- amorphous SiO2 with 4.1 Si-CH3 groups/nm², C atom (in a molecule with no bond to the surface; bonded to 3 H and N; one of 8 alike) of intact adsorbed Sn(NMe2)4, surface concentration Γ = 0.69 nm⁻²: r²SCAN ΔSCF on r²SCAN+rVV10 geometries (remark: its lab check passed, but had no case like this; one small patch, and a learned potential made the glass) C 1s core-level binding energy (CLBE, from the surface's pre-adsorption vacuum level, aligned to one measured peak) 290.39 eV